ZrInAl (I4<sub>1</sub>/amd), face: (1 1 6); r²SCAN; γ_(116) for the most stable termination 1.01 J/m2; (116) work function for the energetically most favorable termination 4.27 eV